Computed values

MgGeTi2O6 in R3, +3% biaxial strain in the (11-20) plane / HSE06 / calculated energy gap: 2.61 eV
HfZrSe4 in I-4m2, +3% uniaxial strain along [001], other dimensions held / r2SCAN / calculated energy gap: 0.22 eV
ordered GaSb$_{0.25}$As$_{0.75}$ in P$\bar{4}$3m, -1.5% [110] uniaxial strain / SCAN (remark: doubtful: the gap is so narrow that the bands may be crossed or inverted) / calculated energy gap: 0.11 eV [measured: GaSb0.25As0.75 (alloy, F-43m): band gap = 1.08 eV (film, 300 K, photoemission)]
PtReSe$_{4}$ in P3m1, under 1.5 GPa / LDA / calculated energy gap: 0.00 eV
BiCsF$_{4}$ in R$\bar{3}$m, shear strain of +2.25% between the [0001] and [1$\bar{1}$00] directions / HSE06@PBE / calculated energy gap: 6.03 eV
ordered Sn$_{0.5}$Ge$_{0.25}$Si$_{0.25}$ in Pmm2, (100) in-plane biaxial strain of +0.75% / rSCAN / calculated energy gap: 0.00 eV
theta-Al$_{2}$O$_{3}$ in C2/m, shear strain of +3.38% between the [001] and [010] directions / HSE06+D3(BJ) / calculated energy gap: 6.28 eV [measured: unstrained Al2O3 (θ, C2/m): band gap = 7.4 eV]
LiO$_{6}$SbZr$_{2}$ in C2/m / HSE06@PBE / calculated energy gap: 3.76 eV
Ga$_{2}$InP$_{3}$ in P3m1 / HSE06@PBE / calculated energy gap: 1.52 eV
Ag$_{2}$CuPb in P$\bar{6}$m2, under 4 GPa / PBEsol / calculated energy gap: 0.00 eV
VNbO4 in P21 / HSE06 (remark: doubtful: the step to a band edge, which was taken from another method's bands, may not hold here) / calculated energy gap: 1.76 eV
GaSe, sheet / optB88-vdW / calculated energy gap: 1.75 eV